Simulation summary

When a neutral W vacancy defect in 2H-tungsten diselenide (under +0.8% of biaxial strain in the (0001) plane, 24-atom cell) is calculated with GGA-PBE (remark: doubtful: the moment doesn't fit the electron count, so bands are partly filled on this k-mesh), the net spin moment of the cell is 0.720 μB and the largest spin moment on one atom is 0.151 μB.
We ran GGA-PBE on a Pb dopant on an Al site in AlBN₂ [P-4m2, no. 115] (1 in 8) and found that its net spin moment of the cell is 1 μB and its largest spin moment on one atom is 0.173 μB.
When a Sb dopant on a Se site in In₂SeS [P-6m2, no. 187] (25% Sb) is calculated with PBEsol+D3(BJ) (remark: doubtful), the net spin moment of the cell is 0.306 μB and the largest spin moment on one atom is 0.110 μB.
We ran GGA-PBE on Sn substituting for Sb (site 2 of 2) in Al4AsPSb2 [Pm] (1 in 8) (remark: doubtful: the moment doesn't fit the electron count, so bands are partly filled on this k-mesh) and found that its net spin moment of the cell is 0.522 μB and its largest spin moment on one atom is 0.071 μB.
We ran GGA-PBE on Au substituting for Zn in ZnSiN2 [Cm] (under +3% of biaxial strain in the (11-20) plane (on the ordered crystal's own axes), 25% Au) (remark: doubtful: the moment doesn't fit the electron count, so bands are partly filled on this k-mesh) and found that its net spin moment of the cell is 0.880 μB and its largest spin moment on one atom is 0.164 μB.
When Ge substituting for P in AlPS4 [I-4] (20% Ge) is calculated with DFT-LDA (remark: doubtful: the moment doesn't fit the electron count, so bands are partly filled on this k-mesh), the net spin moment of the cell is 0.648 μB and the largest spin moment on one atom is 0.090 μB.
When a N dopant on an O site (site 1 of 4) in scandium tantalate [Pc, no. 7] (6.25% N) is calculated with WC, the net spin moment of the cell is 1 μB and the largest spin moment on one atom is 0.592 μB.
When a neutral Cu interstitial in rock-salt RbI [Fm-3m] (32-atom cell) is calculated with PBE+D3(BJ), the net spin moment of the cell is 1 μB and the largest spin moment on one atom is 0.646 μB.
When a Pb dopant on a Li site (site 2 of 2) in ZrLi₂TeO₆ [R3, no. 146] (25% Pb) is calculated with LAK (remark: doubtful), the net spin moment of the cell is 1 μB.
We ran PBE+D3(BJ) on a Bi dopant on a Sn site in a sheet of SnSb₂Te₄ (under +1% of biaxial strain in its plane, 1 in 4) (remark: doubtful) and found that its net spin moment of the cell is 0.000 μB and its largest spin moment on one atom is 0.000 μB.
When Mn substituting for Zn in Zn2SSe [P-4m2] (25% Mn) is calculated with GGA-PBEsol, the net spin moment of the cell is 5 μB and the largest spin moment on one atom is 4.069 μB.
When a Sb dopant on a Mg site in Mg₂SrAs₂ [P-3m1, no. 164] (under -3% of biaxial strain in the (0001) plane (on the ordered crystal's own axes), 1 in 12) is calculated with GGA-PBE (remark: doubtful: the moment doesn't fit the electron count, so bands are partly filled on this k-mesh), the net spin moment of the cell is 0.556 μB and the largest spin moment on one atom is 0.059 μB.
We ran GGA-PBEsol on a neutral Ga vacancy defect (site 2 of 2) in GaInN₂ [P3m1, no. 156] (under +2.4% of biaxial strain in the (0001) plane (on the ordered crystal's own axes), 32-atom cell) and found that its net spin moment of the cell is 2.996 μB and its largest spin moment on one atom is 0.451 μB.
When an Al dopant on a Si site (site 1 of 5) in GeSi₅N₈ [Pm, no. 6] (20% Al) is calculated with GGA-PBEsol (remark: doubtful), the net spin moment of the cell is 0.305 μB and the largest spin moment on one atom is 0.148 μB.
When neutral antisite Be on the Co sublattice in CoBe [Pm-3m, no. 221] (32-atom cell) is calculated with GGA-PBE (remark: doubtful), the net spin moment of the cell is 4.473 μB.
When a neutral N vacancy defect in Mn₂NH [R-3m, no. 166] (28-atom cell) is calculated with HSEsol, the net spin moment of the cell is 45.36 μB and the largest spin moment on one atom is 3.028 μB.